Calculated properties

Formula & System & Theory & Remark & Lowest-energy charge state with the Fermi level at the Si0.75Ge0.25 valence band edge [e] & Stable defect charge state at E_F = E_C of Si0.75Ge0.25 [e] \\
\hline
a Si dangling bond (backed by two Si and one O) with added S near the interface of SiO2 on Si0.75Ge0.25(001) strained to Si & 0.8 Å into the Si0.75Ge0.25 from interface 2 & DFT (r2SCAN) & one site in one model; shallow levels aren't counted; a lower structure may be missing; the passivant also bonds to other atoms & 1 & -1 \\